Al4 Ni3 Pt1 (Pmmm, no. 47)
functional: PET-OMat-S (machine-learned potential)
formation energy: -0.71 eV per atom

Au2 Cd1 Se4 Si1 (I-42m, no. 121)
functional: DFT-r2SCAN
formation energy: -0.28 eV per atom

Hf1 Mo2 P4 Ta1 (Amm2, no. 38)
functional: AM05
formation energy: -0.92 eV per atom

Ca1 Li2 Sr3 (P4/mmm, no. 123)
functional: DFT-PBEsol
formation energy: 0.02 eV per atom

Au1 Pb1 Pr1 (P63mc, no. 186)
functional: DFT-PBEsol
formation energy: -0.61 eV per atom

Cd1 O4 Sc2 (P-42m, no. 111)
functional: SevenNet-l3i5 (machine-learned potential)
formation energy: -2.56 eV per atom

Li1 Lu1 S2 (R-3m, no. 166)
functional: DFT-r2SCAN
formation energy: -2.11 eV per atom

Be4MgSe4Te (Imm2)
functional: DFT-PBEsol
formation energy: -0.73 eV per atom